First-principles data

The band of the C-H stretch of CH3 bonded to N (mixed with the symmetric C-H stretch of CH3 bonded to Si; the higher in wavenumber of 2 such; one mode per cell) at the reacting site after the step SiMe3(NMe2) → SiMe3* + NMe2* on W(110) with O occupying threefold hollows at half-monolayer coverage, (2×1) (1.1 nm² per periodic cell) was studied in rev-vdW-DF2 (remark: not checked against measurements; the product may have lower forms), where its I$_{IR}$ per cell (E ⊥ surface) equals 17 km/mol.
Within DFT (PBEsol), the band of the bend of OH bonded to Si (mixed with the Si-O stretch of OH bonded to Si; motion of the slab's own bonds; the lower in wavenumber of 2 such; 2 modes per cell) at the reacting site before the step O-HfCl3* + Me2NNH2 → O-HfCl2(NHNMe2)* + HCl (earlier: HfCl4 binds at O-H and loses Cl as HCl) on α-cristobalite SiO2(101) with 4.9 single silanols per nm² (1.6 nm² cell) (remark: not checked against measurements; less sure, as it couples to atoms that were held) is found to have an I$_{IR}$ per cell (E ⊥ surface) of 53 km/mol.
The band of the C-H stretch of CH3 bonded to N (the lower in wavenumber of 2 such; 2 modes per cell) at the reacting site after the step SiMe3* → SiMe2* + Me* (earlier: SiMe3(NMe2) dissociates at its bond to NMe2) on pristine Ir(111) (1.0 nm² per periodic cell) was studied in DFT (PBEsol) (remark: not checked against measurements; the product may have lower forms), where its I$_{IR}$ per cell (E ⊥ surface) equals 2.3 km/mol.
The band of the C-H stretch of CH3 bonded to N (the lower in wavenumber of 2 such; 4 modes per cell) at the reacting site after the step SiMe2(NMe2)2 → SiMe2(NMe2)* + NMe2* on bare α-Al2O3(0001) (1.4 nm² cell) was studied in DFT (PBEsol) (remark: not checked against measurements; other bonds also changed, which the equation doesn't show; the product may have lower forms), where its I$_{IR}$ per cell (E ⊥ surface) equals 110 km/mol.
Within r2SCAN+rVV10, the band of the rock of CH3 bonded to N (mixed with the rock of CH3 bonded to C; the lower in wavenumber of 2 such; 4 modes per cell) at the reacting site after the step N-H* + Hf(NEtMe)4 → N-Hf(NEtMe)3* + HNEtMe on (10$\bar{1}$0) surface of AlN with one NH$_2$ group bonded to each outermost aluminum and one hydrogen atom to each outermost nitrogen (0.9 nm² per periodic cell) (remark: not checked against measurements; noisy force constants; the product may have lower forms) is found to have an I$_{IR}$ per cell (E ⊥ surface) of 3.7 km/mol.
The band of the skeletal bend at N bonded to two C and Si (mixed with the skeletal bend at SiH2 bonded to N and O; N-Si stretch of SiH2 bonded to N and O; the 2nd highest in wavenumber of 3 such; one mode per cell) at the reacting site before the step O-SiH2(NEt2)* + H2O → O-SiH2(OH)* + HNEt2 (earlier: SiH2(NEt2)2 binds at O-H and loses NEt2 as HNEt2) on amorphous InGaZnO$_4$ slab bearing 6.9 OH per square nanometer of surface (1.2 nm² per periodic cell) was studied in DFT (PBEsol) (remark: not checked against measurements; one small patch, and a learned potential made the glass; rough, from few k-points), where its in-plane infrared intensity I$_x$ + I$_y$ per cell equals 8.3 km/mol.
Within DFT (PBEsol), the band of the N-H stretch of hydrogen-bonded NH bonded to two Si (one mode per cell) at the reacting site after the step N-H* + HfBr4 → N-HfBr3* + HBr on β-Si$_3$N$_4$(0001) with NH$_2$ and NH coverages of 6.0 and 6.0 nm⁻² (1.5 nm² per periodic cell) (remark: not checked against measurements; the product may have lower forms) is found to have an I$_{IR}$ per cell (E ⊥ surface) of 53 km/mol.
The band of the bend of SiH bonded to three Si (2 modes per cell) at the reacting site before the step Si-H* + AlMe3 → Si-AlMe2* + CH4 on H-terminated Si(100)-(2×1) (one H per dimer atom) (1.2 nm² per periodic cell) was studied in r2SCAN+rVV10 (remark: not checked against measurements), where its I$_{IR}$ per cell (E ⊥ surface) equals 0.2 km/mol.
Within rev-vdW-DF2, the band of the symmetric Ru-C stretch of CH bonded to two C and Ru (one mode per cell) at the reacting site after the step RuCp2 → C10H9Ru* + H* (RuCp2 dissociates at a C-H bond of a ring) on pristine Ru(0001) (1.0 nm² per periodic cell) (remark: not checked against measurements; the product may have lower forms) is found to have an I$_{IR}$ per cell (E ⊥ surface) of 2.2 km/mol.
Within r2SCAN+rVV10, the band of the C-C stretch of CH3 bonded to C (mixed with the bend of CH bonded to two C and O; rock of CH3 bonded to C; the higher in wavenumber of 2 such; one mode per cell) at the reacting site after the step AlMe2(OiPr) → AlMe(OiPr)* + Me* on pristine Mo(110) (1.1 nm² per periodic cell) (remark: not checked against measurements; the product may have lower forms) is found to have an I$_{IR}$ per cell (E ⊥ surface) of 0.0 km/mol.
Within r2SCAN+rVV10, the band of the symmetric Hf-O stretch of O bonded to Hf and three Zn (mixed with the Zn-O stretch of O bonded to Hf and three Zn; one mode per cell) at the reacting site after the step HfCl4 → HfCl3* + Cl* on pristine wurtzite ZnO(10$\bar{1}$0) surface (1.3 nm² per periodic cell) (remark: not checked against measurements; the product may have lower forms) is found to have an I$_{IR}$ per cell (E ⊥ surface) of 50 km/mol.
Within rev-vdW-DF2, the band of the antisymmetric Hf-O stretch of O bonded to three Hf (mixed with the skeletal bend at Hf bonded to seven O; one mode per cell) at the reacting site before the step HfCl3* → HfCl2* + Cl* (earlier: HfCl4 dissociates at its bond to Cl) on pristine m-HfO$_2$($\bar{1}$11) surface (1.3 nm² per periodic cell) (remark: not checked against measurements) is found to have an I$_{IR}$ per cell (E ⊥ surface) of 55 km/mol.
The band of the rock of CH3 bonded to N (the 3rd highest in wavenumber of 4 such; one mode per cell) at the reacting site after the step SiMe3(NMe2) → SiMe3* + NMe2* on pristine Cu(100) (1.0 nm² per periodic cell) was studied in rev-vdW-DF2 (remark: not checked against measurements; the product may have lower forms), where its I$_{IR}$ per cell (E ⊥ surface) equals 0.0 km/mol.
Within r2SCAN+rVV10, the band of the antisymmetric C-H stretch of CH3 bonded to O (2 modes per cell) at the reacting site before the step OMe* → O* + CH3* (earlier: OMe is adsorbed alone) on pristine Rh(111) (1.0 nm² per periodic cell) (remark: not checked against measurements) is found to have an I$_{IR}$ per cell (E ⊥ surface) of 0.0 km/mol.
The band of the antisymmetric C-H stretch of CH3 bonded to N (the lower in wavenumber of 2 such; one mode per cell) at the reacting site after the step SiMe3(NMe2) → SiMe3* + NMe2* on clean (0001) facet of hexagonal La$_2$O$_3$ (1.2 nm² per periodic cell) was studied in r2SCAN+rVV10 (remark: not checked against measurements; the product may have lower forms), where its I$_{IR}$ per cell (E ⊥ surface) equals 25 km/mol.